DFT results

Within r2SCAN+rVV10, ZnBeGe2As4 [I-42m] is found to have a shear modulus of 51 GPa and a Young's modulus of 125 GPa.